w-aluminum nitride, V_N–V_Al center, charge +1, spin 1/2, about C1 symmetry, nucleus: Al with 4 N at 1.87 to 1.89 Å, 1.88 Å from the atom with the most spin; DD-PBE0 on HSE06 geometries; quadrupole coupling eQVzz/h of ²⁷Al 3.53 MHz; net spin on the atom (in its Voronoi cell) 0.005 electrons
α-Al2O3 (space group R-3c), vacancy of O next to a vacancy of O, charge +1, spin 1/2, about Ci symmetry, nucleus: Al with 5 O at 1.80 to 1.97 Å, 2.92 Å from the atom with the most spin, mean of 2 alike; PBEsol on HSE06 geometries; quadrupole coupling eQVzz/h of ²⁷Al 4.85 MHz; net spin on the atom (in its Voronoi cell) 0.072 electrons
ferroelectric orthorhombic hafnium dioxide, Al_Hf, charge 0, spin 1/2, about C1 symmetry, nucleus: Al with 6 O at 1.91 to 2.01 Å, part of the defect, 1.97 Å from the atom with the most spin; DD-PBE0 on HSE06 geometries (remark: a lower, rearranged state exists; the electron may be partly the host's own); quadrupole coupling eQVzz/h of ²⁷Al 3.18 MHz; net spin on the atom (in its Voronoi cell) -0.008 electrons
rutile (titania), V_O–Al_Ti center, charge 0, spin 1/2, about C1 symmetry, nucleus: Al with 5 O at 1.76 to 1.95 Å, part of the defect, 2.87 Å from the atom with the most spin; hybrid DFT (HSE06); quadrupole coupling eQVzz/h of ²⁷Al -9.23 MHz; field-gradient asymmetry η 0.09; net spin on the atom (in its Voronoi cell) 0.003 electrons; net s spin on the atom (in its PAW sphere) 0.002 electrons; net d spin on the atom (in its PAW sphere) 0.001 electrons
diamond cubic silicon (space group Fd-3m, cubic), Au_Si–Al_Si center, charge -1, spin 1/2, about Cs symmetry, nucleus: Al with 3 Si at 2.43 to 2.44 Å and 1 Au at 2.53 Å, part of the defect, 3.77 Å from the atom with the most spin; PBEsol on HSE06 geometries; quadrupole coupling eQVzz/h of ²⁷Al 13.9 MHz; net spin on the atom (in its Voronoi cell) 0.018 electrons